DFT results

crystal, method, adatom–surface-atom exchange energy [eV]
"W/Al(111) (single adatom, 1.5% biaxial tensile strain)", r²SCAN+rVV10, -2.675